{"compound": "BaAg2GeS4", "space_group": "I-42m", "expt.": "density 4.93 g/cm³ (tetragonal, calculated from X-ray cell)", "method": "r²SCAN+rVV10", "ρ_calc [g/cm³]": 4.95, "E_compound − E_competing phases [meV per atom]": -31, "cohesive energy [eV/atom]": 4.05}
{"compound": "rhombohedral BaCu4As2", "space_group": "R-3m", "method": "r2SCAN", "ρ_calc [g/cm³]": 7.18, "E_compound − E_competing phases [meV per atom]": 47, "cohesive energy [eV/atom]": 3.73, "total density of states (TDOS) at EF [per eV per atom]": 0.22}